{"compound": "gaseous MoCl5(OSiMe3)⁺", "system": "doublet, cation of: pentachloro(trimethylsiloxo)molybdenum", "method": "ωB97X-D3(BJ)", "remark": "the ion is at best metastable", "θ_max(Cl–Mo–O) [degrees]": 157}